Computed values

Compound	Functional	Remark	Cross-layer diffusion barrier starting at the landing site [eV]	Through-sheet diffusion barrier from the deepest site [eV]
Sr single atom + V_Se(top) + V_Se(bottom), nearest pair, in free-standing 1T-HfSe2 monolayer	r2SCAN+rVV10	not checked against measurements; the empty opening is metastable	1.55	1.58